aqueous [Au(C2H3N3)(OH)(H2O)2]²⁺ (square planar, singlet, ligand bound by 1 ring N, protonated at ring N; ligand, in any protonation state: 1,2,4-triazole) was studied in ωB97M-V/SMD//B3LYP-D4 with no outer waters, where its ligand ring N–Au Wiberg bond order equals 0.49, its WBI(Au–OH) equals 0.61, its minimum Au–water Wiberg bond order equals 0.28 and its highest Wiberg bond index (WBI) between Au and a coordinated water molecule equals 0.31. An O atom (bonded to 2 In, 1 Ga and 1 Zn; 3.12 Å from the defect) at interstitial H (charge -1; as a hydroxyl; nearest metals Zn at 2.3 Å, In at 2.5 Å, In at 2.6 Å, In at 2.7 Å and In at 2.9 Å) in amorphous InGaZnO4 cooled from the melt at 270 K/ps was studied in DFT (r2SCAN) (remark: not checked against measurements; a learned potential made the glass; metals trap two of the electrons, and in HSE06 such forms are almost never as stable as charge +1; without the cell's charged background, about 0.2 eV higher per unit of positive charge; with the core hole its sign may differ), where its initial-state oxygen 1s core-electron binding energy minus its mean value in the film without defects equals -0.27 eV and its initial-state O 1s core-level binding energy shift relative to the same atom in the defect-free structure equals -0.25 eV. F⁻-induced Si–O bond scission in the SiO2 model cluster Si(OSiH3)(OH)2-OSiH3 in water (microsolvated by 3 extra waters, 1 mol/L etchant, associative route) was studied in ωB97M-V/SMD//B3LYP-D4 (remark: this method missed its lab check), where its E_elec(RC) rel. to isolated reactants equals -61.5 kJ/mol, its electronic energy of the first transition state (Si-F bond formation) relative to the separated reactants equals -49.0 kJ/mol, its electronic energy ΔE of the addition intermediate referenced to the free reactants equals -63.4 kJ/mol, its electronic energy of the second saddle point (Si-O breaking) relative to the separated-reactant asymptote equals -15.6 kJ/mol and its electronic energy of the product complex relative to the isolated reactants equals -46.5 kJ/mol. In on Hf's site next to N on O's site in monoclinic HfO2 (space group P21/c) (charge +4, at a 3-fold site of O, C1 symmetry) was studied in PBEsol at r2SCAN's lattice (remark: the structure may be metastable in r2SCAN), where its average distance between the defect N atom and 2 neighboring O atoms equals 1.275 Å. the reaction SiN(CH3)2* → N(CH3)2* + Si* on Ru/Si-terminated CsCl-type RuSi(110) was studied in harmonic transition-state theory on RPBE//rev-vdW-DF2, where its log10(k_f/s⁻¹) at 200 °C equals -4.0, its log10(k_f/s⁻¹) at 300 °C equals -1.2, its log10(k_f/s⁻¹) at 400 °C equals 0.8 and its 300 °C reverse rate constant per site at unit coverages, log10(k/s⁻¹) equals 13.0. HF/InP(110), clean surface (adsorbed without dissociation, 0.68/nm²) was studied in rev-vdW-DF2//r2SCAN+rVV10 (remark: the same calculation in r2SCAN+rVV10 missed its lab check), where its adsorption energy, negative when adsorption is favourable equals -0.57 eV. Within PBEsol + Boltzmann transport with a constant mean free path, Re2SbO6 (space group C2/c) (r2SCAN structure, axes b < c < a) (remark: the same calculation in r2SCAN missed its lab check; so anisotropic that a polycrystal's value can lie far from the mean) is found to have a n_H(295 K) from the magnitude of the mean Hall coefficient of 0.916 ×10²² cm⁻³ and a Hall mobility per nm of mean free path at 295 K of 2.34 cm²/Vs. Within r2SCAN+rVV10//rev-vdW-DF2, the elementary step CCHCHC(O)CHC* + O* → CCHC(O)CHCC* + OH* on Mo(110) (remark: the same calculation in rev-vdW-DF2 missed its lab check) is found to have a transition-state energy relative to the separately adsorbed reactants of 2.06 eV.